## unsupported (011̄1) film of hexagonal (P-3m1) La₂O₃, 6 cation layers thick, 2×1 slab with HF adsorbed on both sides, 3 per 55 Å² on each, indexed to a 3.9 × 3.9 × 6.1 Å cell
r²SCAN+rVV10 results
remark: not checked against measurements
mean cation–anion bond length in cation layer 1 (numbered from the surface, average of the two faces): 2.448 Å
mean cation–anion bond length in cation layer 2 (numbered from the surface, average of the two faces): 2.447 Å
mean cation–anion bond length in cation layer 3 (numbered from the surface, average of the two faces): 2.452 Å

## NiCl₂(101̄4) with one added NiCl₂ unit, reaction Ni(THF)* + THF(g) → Ni(THF)2* at the added Ni atom (originally bonded to 4 Cl), cell area 1.44 nm²
RPBE//r²SCAN+rVV10 results
remark: not checked against measurements
reaction energy of the ligand's uptake: -0.30 eV

## clean Cu₂O(111), O atom (bonded to H and C; donating an H bond to O) of intact adsorbed hexafluoroacetylacetone (enol), adsorbed at an areal density of 0.81/nm²
r²SCAN on r²SCAN+rVV10 geometries results
remark: another termination may be more stable; the surface is metastable, as it has a lower form; includes a rearrangement of the slab; at best metastable, as a reacted form is lower
atoms-in-molecules (AIM) charge on O in the ground state: -1.24 e
final-state Bader charge of O, including the core-hole charge: -0.75 e
increase in the adsorbate's Bader electron population with the core hole (an overestimate of the charge transfer): 0.29

## uncovered (0001) face of ruthenium, band of the symmetric Ru-Si stretch of Si bonded to three Ru (one mode per cell) at the reacting site after the step SiH2Cl* → SiH2* + Cl* (earlier: SiH2Cl2 dissociates at its bond to Cl), simulation cell of 1.0 nm²
GGA-PBEsol results
remark: two H had left the Si atom beforehand, which the equation doesn't show; the product may have lower forms
average length of the stretching bonds: 2.348 Å

## MgZnSe₂ in P4̄m2, Rh replacing Mg (RhMg), ordered alloy
DD-RSH-CAM results
remark: a charge may not be stable
maximum stable charge state: 2 e

## reaction Si2Cl6* → 2 SiCl3* on Si-terminated tetragonal MoSi2(112) precovered with 16.9 Si per nm², A = 1.24 nm²
rev-vdW-DF2 results
remark: this method missed its lab check on clean surfaces' barriers; the surface itself rearranges; the layer rearranges into a lower form than its reference; the layer has a lower arrangement that the search missed; counts from the reactant's rearranged layer; a lower path, on which other bonds change too, may exist; DFT didn't follow the whole path
barrier height from the adsorbed reactant to the transition state: 0.75 eV

## amorphous In-Ga-Zn oxide (In:Ga:Zn = 2:1:2), Ga atom (bonded to 4 O; 3.56 Å from the defect) at an O vacancy holding one H (charge +1; as H on metal; the missing O was bonded to 1 In, 1 Ga and 1 Zn; nearest metals Ga at 1.9 Å, Zn at 2.2 Å, Zn at 2.7 Å, In at 3.0 Å and Ga at 3.7 Å)
r²SCAN results
remark: such values missed their lab check; a learned potential made the glass
⁷¹Ga QCC (C_Q): 16.0 MHz
asymmetry parameter of the nuclear quadrupole interaction: 0.26

## a-HfO₂ functionalized with OH at 6.7 groups/nm², surface Hf atom (bonded to 6 O and H; 3.8 Å below the adsorbate-free surface's top heavy atom; one of 2 alike) beside intact adsorbed BH3, adsorbed at an areal density of 0.84/nm²
PBEsol ΔSCF on r²SCAN+rVV10 geometries results
remark: its lab check passed, but had no case like this; one small patch, and a learned potential made the glass; its calibration, in a metal, may not carry over; less sure for a transition metal in a compound
Hf 4f7/2 binding energy (referenced to the vacuum level of the adsorbate-free surface, calibrated to one measured line): 20.17 eV

## formation of Ti(GeH₂Cl)Cl₃ from TiCl₄ and GeH₂ via gas-phase insertion
PW6B95-D3(BJ)//ωB97X-D3(BJ) results
remark: the same calculation in ωB97M-V missed its lab check on transition metals' reaction enthalpies; the bond is only partly broken in the product
heat of reaction ΔH at 298 K: -98.8 kJ mol⁻¹

## beta-gallium sesquioxide, K replacing Ga (KGa), octahedral Ga site, -2 charge state, phonon-carrier scattering neglected, defect concentration 1×10²⁰ cm⁻³, lattice parameters b < c < a
r²SCAN + T-matrix and Boltzmann transport results
remark: this method missed its lab check on dopants that give free carriers; the defect's scattering is probably a little low
lattice contribution to the thermal conductivity parallel to a at 300 K: 11.2 W m⁻¹ K⁻¹
lattice contribution to the thermal conductivity along [010] at 300 K: 17.4 W m⁻¹ K⁻¹
κ_ph (⊥ ab, T = 300 K): 14.5 W m⁻¹ K⁻¹

## gas-phase oxidative addition MoHCp(CO)2 + SiH2Cl2 → MoH(SiH2Cl)CpCl(CO)2
PBE0-D3(BJ)//ωB97X-D3(BJ) results
remark: the same calculation in ωB97M-V missed its lab check on transition metals' reaction enthalpies
heat of reaction ΔH at 298 K: -114.3 kJ mol⁻¹

## pristine m-ZrO₂(1̄11), ordered monolayer of the carboxylic acid C12H25NO2 (R-COOH → RCOO* + H*, R = 11-aminoundecyl, H* on a surface anion), areal density 4.51 nm⁻², 2-molecule supercell
optB88-vdW on rev-vdW-DF2 geometries results
remark: this kind of calculation missed its lab check; such changes were mostly too negative
ΔΦ (vacuum level shift, no band bending): -1.93 eV

## gallium mononitride, Li replacing Ga adjacent to Ge replacing Ga (LiGa–GeGa), q = -1
r²SCAN results
remark: such values missed their lab check, which had only other elements
mean Ga 2p BE shift vs. defect-free bulk in the initial-state approximation (2 atoms 2.7 Å from the defect centre, lower-valued of 2 groups at this distance): -0.47 eV
average initial-state Ga 2p core-level shift (CLS, binding-energy scale) from pristine bulk for 2 atoms in the shell 2.7 Å from the defect center, higher in value of the shell's 2 environments: -0.40 eV
Ga 2p binding-energy shift from the defect-free crystal in the initial-state approximation (average of 2 atoms 4.2 Å from the defect center): -0.66 eV
Ga 2p binding-energy shift from the defect-free crystal in the initial-state approximation (average of 2 atoms 4.5 Å from the defect center): -0.66 eV

## hydroxylated α-cristobalite SiO₂(101) (single silanols, 4.9 OH/nm²), Hf atom (in C8H21HfN2S; bonded to 2 N and S, and to 2 O of the surface) of the adsorbed product of the step O-Hf(NEt2)3* + H2S → O-Hf(NEt2)2(SH)* + HNEt2 (earlier: Hf(NEt2)4 binds at O-H and loses NEt2 as HNEt2), adsorbed at an areal density of 0.61/nm²
r²SCAN on r²SCAN+rVV10 geometries results
remark: the product may have lower forms
atoms-in-molecules (AIM) charge on Hf in the ground state: 2.38 e
final-state Bader charge of Hf, including the core-hole charge: 2.37 e
increase in the adsorbate's Bader electron population with the core hole (an overestimate of the charge transfer): 0.21

## the aqueous equilibrium [Hg(C2H5NO2)(OH)]⁺ + C2H4NO2⁻ + H2O ⇌ [Hg(C2H4NO2)2(H2O)2], ligand, in any protonation state: glycinate
ωB97M-V/C-PCM//B3LYP-D4 with no outer waters results
remark: the same calculation in ωB97M-V/SMD missed its lab check
log₁₀ K_bind (25 °C): 16.4

## NiSi2 in Fm-3m, Rh on Ni's site, rich limits set by the pure elements or spontaneous vacancies, ignoring other compounds
r²SCAN results
remark: not checked against measurements
solution energy of Rh under Ni-rich conditions, relative to bulk Rh: -1.44 eV
solution energy of Rh under Si-rich conditions, relative to bulk Rh: -1.78 eV

## a-In-Zn-O (cation ratio In:Zn = 5:1), O atom (bonded to 2 In and 1 Zn; 3.57 Å from the defect) at interstitial H (charge +1; as a hydroxyl; nearest metals In at 2.6 Å, In at 2.7 Å, In at 2.8 Å, In at 2.9 Å and In at 3.1 Å)
HSE06 on r²SCAN geometries results
remark: such values missed their lab check; a learned potential made the glass
electric quadrupole coupling constant C_Q of the O-17 nucleus: -2.52 MHz

## an O vacancy near the interface of monoclinic HfO2(001) on amorphous SiO2, 6.0 Å into the amorphous SiO2 from interface 1, total charge 0, reaction: Si-Si + HCl → Si-Cl + H-Si
HISS results
remark: one path at one site in one model; the reactants have a lower arrangement; not checked against measurements
E_IS relative to neutral site + HCl(g): 0.42 eV

## one Se atom on free-standing monolayer h-BN with a 21.8° tilt boundary of pentagons and heptagons, with N-N bonds, the relaxed defect's two sides differ, and one is called the upper
rev-vdW-DF2 on r²SCAN+rVV10 geometries results
remark: barely checked against measurements
energy released on binding the free atom at its most stable site: 1.58 eV
deepest-site energy referenced to an adatom on the defect-free sheet: -0.91 eV

## hydrogen-terminated silicon (111) with one Si-H bond per top-layer atom, etch step (*Si)3SiH + Br(g) → (*Si)3Si• + HBr(g) (Br• taking H), in-plane cell area of 1.15 nm²
HSE06-D3(BJ)//r²SCAN+rVV10 results
remark: this method missed its lab check on barriers; a barrierless path may exist; semilocal DFT tends to lower or remove radicals' barriers; the product is barely a minimum; the saddle may be that of another motion
E_a,rev (from adsorbed products): 0.00 eV
overall activation energy (maximum energy rise from any state to any later state, desorption included): 0.31 eV

## alpha-aluminum(III) oxide, Ca replacing Al adjacent to C replacing O (CaAl–CO), charge -1, spin 1, about C1 symmetry, nucleus: Ca with 5 O at 2.07 to 2.34 Å and 1 C at 2.34 Å, part of the defect, 2.34 Å from the atom with the most spin
PBEsol on HSE06 geometries results
eQV_zz/h for ⁴³Ca: -4.67 MHz
spin density integrated over the atom's Voronoi cell: 0.063 electrons

## aqueous-phase oxidation of the Ge-Ge bond of Ge(GeH₃)₃-GeH₃ (Ge cluster model) by H₂O₂ + HCl, microsolvated by 3 additional waters, 1 M etchant with its components preassociated, oxidation in a single step
PBE0-D3(BJ)/SMD//B3LYP-D4 results
remark: this method missed its lab check
complexation free energy at 25 °C (reactant complex minus separated reactants): 21.8 kJ mol⁻¹
G_TS − G_reactants (separated reactants) for making 2 Ge-O bonds and breaking Ge-Ge and O-O, at 25 °C: 128.6 kJ mol⁻¹
product-complex free energy at 25 °C, referenced to the free reactants: -314.8 kJ mol⁻¹

## amorphous MgSiO3, one N2 molecule, at one cell's lowest site, centred 2.6 Å from the nearest atom of the undisturbed glass, closest contact N to Mg 2.19 Å, at rest
r²SCAN+rVV10 results
remark: a learned potential made the glass; bonds of the glass change
harmonic vibrational frequency of the guest's highest mode with the glass atoms frozen: 2480 1/cm
2nd largest harmonic wavenumber of the guest species with the host immobilized: 300 1/cm
3rd highest guest harmonic frequency in the frozen-host approximation: 270 1/cm
4th highest guest harmonic frequency in the frozen-host approximation: 250 1/cm
5th highest guest harmonic frequency in the frozen-host approximation: 220 1/cm
6th highest guest harmonic frequency in the frozen-host approximation: 150 1/cm

## a 4-layer stack of GaS in AbbA BaaB AccA CaaC stacking, sites lettered from the bottom, anions in capitals
HSE06 on r²SCAN+rVV10 geometries results
remark: not checked against measurements
calculated bandgap: 2.5 eV